First-principles data

Task: estimate the DFT (PBEsol) result for a (310)-oriented Ta4 W1 surface (I4/m, No. 87).
Answer: work function Φ 4.85 eV

Q: What does DFT (PBEsol) give for Ac3 Ca1 (P63/mmc, No. 194)?
A: The bulk modulus is 25 GPa.